* α-cristobalite SiO2 (101) with silanol number αOH = 4.9 nm⁻² (single silanols), C atom (bonded to H, O and 2 C; one of 3 alike) of intact adsorbed Al(OiPr)3, coverage 0.61 per nm²: HSE06 ΔSCF on r2SCAN+rVV10 geometries (remark: not checked against measurements) core-level C 1s binding-energy shift (relative to C bonded to H, O and 2 C in gaseous Al(OiPr)3) -0.38 eV